Simulation summary

Ge1 Ta1 Y1 [#139] by PET-MAD-S 1.6 (machine-learned potential) → elastic constant C44 63.41 GPa, Poisson's ratio (Hill average) 0.267
Hf3Pd2Sn3 [P-62m] by PET-MAD-S 1.6 (machine-learned potential) → elastic constant C44 54.88 GPa, Poisson's ratio (Hill average) 0.298, longitudinal speed of sound in a polycrystal 4.014 km/s, transverse speed of sound in a polycrystal 2.152 km/s, elastic Debye temperature 262.2 K
Co3 Nb2 Ni1 [#166] by MACE-MPA-0 (machine-learned potential) → elastic constant C44 73.44 GPa, Poisson's ratio (Hill average) 0.349, longitudinal speed of sound in a polycrystal 6.121 km/s, transverse speed of sound in a polycrystal 2.951 km/s, elastic Debye temperature 421.7 K
Ag2 Cr2 Se6 Ti1 [#162] by MACE-MPA-0 (machine-learned potential) → elastic constant C44 3.30 GPa, Poisson's ratio (Hill average) 0.419
Cr1 Pt6 Sn1 [#123] by PET-OMat-S (machine-learned potential) → elastic constant C44 67.50 GPa, Poisson's ratio (Hill average) 0.356, longitudinal speed of sound in a polycrystal 3.843 km/s, transverse speed of sound in a polycrystal 1.819 km/s, elastic Debye temperature 242.5 K
Mg4 S3 Te3 Zn2 [#156], lattice fixed to that of Cd4Zn2S3Te3 by PET-OMat-S+D3(BJ) (machine-learned potential) → elastic constant C44 12.78 GPa, Poisson's ratio (Hill average) 0.302, longitudinal speed of sound in a polycrystal 4.142 km/s, transverse speed of sound in a polycrystal 2.207 km/s, elastic Debye temperature 242.9 K
Co4 Cu1 Pd1 [#174] by PET-OMat-S (machine-learned potential) → elastic constant C44 63.37 GPa, Poisson's ratio (Hill average) 0.323, longitudinal speed of sound in a polycrystal 5.402 km/s, transverse speed of sound in a polycrystal 2.763 km/s, elastic Debye temperature 404.5 K
TlUF6 [R-3] by SevenNet-0 (machine-learned potential) → elastic constant C44 3.13 GPa, Poisson's ratio (Hill average) 0.332, longitudinal speed of sound in a polycrystal 1.843 km/s, transverse speed of sound in a polycrystal 0.924 km/s, elastic Debye temperature 115.9 K